When Ni3InN in Pm-3m (r2SCAN structure) is calculated with HSE06, the ballistic conductance per area (across the (001) plane) is 0.352 ×10¹⁵ S/m², the ballistic conductance per area (across the (110) plane) is 0.362 ×10¹⁵ S/m² and the ballistic conductance per area (across the (111) plane) is 0.371 ×10¹⁵ S/m².

We ran r²SCAN on an O atom (neighbours Ga at 1.85 Å (which has 4 O), Zn at 1.96 Å (4 O), In at 2.07 Å (4 O); 3.66 Å from the defect) at an O vacancy holding one H (charge 0; as H on metal; the missing O was bonded to 3 In; nearest metals In at 2.0 Å, In at 2.3 Å, In at 2.5 Å, In at 3.0 Å and In at 3.5 Å) in amorphous oxide with a metal composition of In:Ga:Zn = 3:2:1 (remark: a learned potential made the glass; it may ionize in a larger cell; this form is never the stable one in HSE06) and found that its net s spin on the atom (in its PAW sphere) is 0.007 electrons and its net p spin on the atom (in its PAW sphere) is 0.061 electrons.

When amorphous Ni2Si (melt-quenched) is calculated with PBEsol (remark: a learned potential made the glass), the shortest distance from Si to the nearest Si is 2.41 Å, the shortest distance from Si to the nearest Ni is 2.15 Å and the shortest distance from Ni to the nearest Ni is 2.32 Å.

We ran r²SCAN+rVV10 on a C atom (in a molecule with no bond to the surface; bonded to 3 H and N; one of 2 alike) of intact adsorbed SiMe3(NMe2) on OH-terminated α-cristobalite SiO2(101) bearing 4.9 single Si–OH groups per square nanometer (adsorbed at a surface density of 0.61 × 10¹⁴ per cm²) and found that its shortest bond length C-H is 1.09 Å, its longest bond length C-H is 1.10 Å, its bond length C-N is 1.47 Å and its height above the adsorbate-free surface's top heavy atom is 1.7 Å.

When the gas-phase dissociative ionization e⁻ + Rh(Me-amd)(C2H4)2 → Rh(C2H4)2⁺ + Me-amd + 2 e⁻ (Me-amd: N,N'-dimethylacetamidinato) is calculated with r²SCAN-D4//ωB97X-D3(BJ) (remark: not checked against measurements; a ground state's spin is unsure), the thermochemical threshold energy at 0 K is 10.09 eV.

We ran optB88-vdW//rev-vdW-DF2 on the reaction SiH2N(C(CH3)(NCH3))(CH3)* → SiHN(C(CH3)(NCH3))(CH3)* + H* on Ru/Si-terminated CsCl-type RuSi(110) (remark: the same calculation in rev-vdW-DF2 missed its lab check) and found that its activation barrier from the adsorbed reactant is 0.46 eV.

When a C atom (bonded to H and 2 N; C-N 1.33 to 1.35 Å) of intact adsorbed 1,2,4-triazole on ruthenium (0001) bearing a complete H adlayer in the fcc positions (adsorbed at a surface density of 0.99 × 10¹⁴ per cm²) is calculated with PBEsol ΔSCF on r²SCAN+rVV10 geometries (remark: its lab check passed, but had no case like this), the core-level C 1s binding energy (from the Fermi level, calibrated to one measured line) is 285.92 eV.

We ran ωB97M-V/SMD//B3LYP-D4 on the first intermediate of Sn–O bond scission in Sn(OH)3-OSn(OH)3 (SnO2 cluster model) by H2SO4 in water (3 further explicit waters, etchant at 1 mol/L, its parts already together, a path on which the metal first binds the new group; at this point: with the bond whole and a new group other than water on the metal) and found that its Sn-O Wiberg bond order (bond to the leaving group) is 0.40, its intrinsic atomic orbital charge on the central Sn is 1.96 e and its intrinsic atomic orbital charge on the leaving O is -0.85 e.